Simulation summary

## SnGeSi6 (I-4), -1.2% biaxial strain in the (100) plane
GFN1-xTB (tight binding) results
volume: 23.0 Å³/atom

## KCd2Hg2P3 (R-3m)
SCAN+rVV10 results
remark: doubtful: it includes the strain energy of another functional's geometry
E_form: -0.15 eV atom⁻¹